| Crystal | Space group | Method | Result |
|---|---|---|---|
| BiF₅Mn | #15 | r2SCAN+U | electron density-of-states effective mass 1.2 mₑ; conduction-band effective DOS at 300 K 3.5e+19 cm⁻³; gap to the next-higher conduction band in the same spin channel 1.49 eV; valence-band hole effective mass 7.7 mₑ; valence-band density-of-states effective mass 14 mₑ; N_v at 300 K 1.3e+21 cm⁻³ |
| Ag2ZnInS4 | I-4 | r2SCAN meta-GGA | volume-normalized absorption cross section of a small nanosphere in water (400–700 nm) 2.5 μm²/μm³; volume-normalized absorption cross section of a small nanosphere in water (700–1350 nm) 16 μm²/μm³ |